According to r²SCAN on HSE06 geometries, the Ge<sub>C</sub>–C<sub>i</sub> center in cubic diamond (carbon) (charge +1, spin 1/2, about C1 symmetry, nucleus: C with 3 C at 1.30 to 1.44 Å, part of the defect and with the most spin) has a local spin population from Voronoi analysis of 0.499 electrons. At the rev-vdW-DF2 level, the reaction Si3H8* → SiH3SiHSiH3* + H* on Ni-terminated δ-Ni2Si(100) (axes b < a < c) precovered with 5.7 Cl per nm² (1.05 nm² cell) (remark: this method missed its lab check on clean surfaces' barriers) shows a reverse E<sub>a</sub> relative to isolated adsorbed products of 0.72 eV, a transition-state level on the energy profile, with the gas-phase reactant as zero of -1.27 eV and a change in transition-state energy from the clean surface, with both energies relative to the gas of 1.73 eV. At the rev-vdW-DF2 level, the band of the Si-O stretch of O bonded to Mo and Si (one mode per cell) at the reacting site after the step O-MoOCl3* + H2O → O-MoOCl2(OH)* + HCl (earlier: MoOCl4 binds at O-H and loses Cl as HCl) on α-cristobalite SiO2(101) with 4.9 single silanols per nm² (1.6 nm² cell) (remark: the product may have lower forms) shows an average length of the stretching bonds of 1.640 Å. According to RPBE ΔSCF on r²SCAN+rVV10 geometries, a C atom (bonded to H, 2 C and Co; one of 3 alike) of intact adsorbed CoCp2 on bare Mo(110) (coverage 0.89 per nm²) (remark: its lab check passed, but had no case like this; partly dissociated, with a bond stretched by over 18%) has a C 1s BE (vs. E<sub>F</sub>, one-point calibration to experiment) of 284.08 eV. At the HSE06 on r²SCAN geometries level, a Zn atom (bonded to 4 O; 2.53 Å from the defect) at interstitial H (charge +1; as a hydroxyl; nearest metals In at 2.4 Å, Zn at 2.5 Å, In at 2.6 Å, In at 2.7 Å and In at 3.0 Å) in a-InGaZnO (In:Ga:Zn = 5:1:6) (remark: such values missed their lab check; a learned potential made the glass) shows a ⁶⁷Zn quadrupole coupling C_Q (eQV_zz/h) of 16.5 MHz. According to RPBE ΔSCF on r²SCAN+rVV10 geometries, a surface Ni atom (bonded to 9 Ni, and to C of the adsorbate; 0.1 Å above the adsorbate-free surface's top heavy atom; one of 6 alike) beside reacted Mo(CO)6 (split into C5MoO5 (on Ni) and CO (on Ni)) on adsorbate-free Ni (111) facet (adsorbed at a surface density of 1.20 × 10¹⁴ per cm²) (remark: its lab check passed, but had no case like this; its calibration, in a metal, may not carry over; other products may be lower; about the mean of a spin-split line) has a Ni 2p3/2 BE (vs. E<sub>F</sub>, one-point calibration to experiment) of 852.16 eV. According to r²SCAN on HSE06 geometries, Co on Ga's site in zinc-blende GaAs in F-43m (charge -1, spin 3/2, about Td symmetry, nucleus: Ga with 4 As at 2.45 to 2.46 Å, 6.94 Å from the atom with the most spin, mean of 12 alike) (remark: the isotropic part lacks core polarization; in a test radical the isotropic part was over 25% off the all-electron value) has a gallium-69 contact hyperfine constant of -0.79 MHz and a ⁶⁹Ga anisotropic hyperfine parameter b (A∥ = a + 2b) of 0.06 MHz. At the r²SCAN+rVV10 level, the etch step H(g) → H (on the site's own Ge), with the surface's Ge-Ge (the named bond) parted (the first reaction of H• near the Ge-Ge back bond of (*Ge)2GeH2; once the site has reacted with 1 H2) on Ge(111), with one H on each top Ge atom (1.25 nm² cell) shows a length of the newly formed Ge–H bond in the product of 1.54 Å.